Q: What does r2SCAN ΔSCF on r2SCAN+rVV10 geometries give for a surface Ta atom (bonded to 10 Ta, and to N of the adsorbate; 0.2 Å above the adsorbate-free surface's top heavy atom; one of 2 alike) beside intact adsorbed HfCp(NMe2)3 on bare Ta(110) (coverage 0.81 per nm²) (remark: its lab check passed, but had no case like this; partly dissociated, with a bond stretched by over 18%)?
A: The Ta 4f7/2 BE (vs. E_F, one-point calibration to experiment) is 21.98 eV, the binding energy offset of the tantalum 4f7/2 photoemission peak from the substrate's own peak is 0.42 eV, the Ta 4f7/2 core-level shift excluding final-state screening, relative to the same line of the substrate is 0.48 eV and the relaxation contribution to the Ta 4f7/2 chemical shift with respect to the substrate peak is -0.06 eV.

Q: What does PBEsol ΔSCF on r2SCAN+rVV10 geometries give for a Ta atom (in C8H24N4Ta; bonded to 4 N, and to W of the surface) of the adsorbed product of the step Ta(NMe2)5 → Ta(NMe2)4* + NMe2* on W(110) (clean surface) (coverage 0.88 per nm²) (remark: its lab check passed, but had no case like this; its calibration, in a metal, may not carry over; the product may have lower forms; less sure for a transition metal in a compound)?
A: The Ta 4f7/2 BE (vs. E_F, one-point calibration to experiment) is 23.65 eV.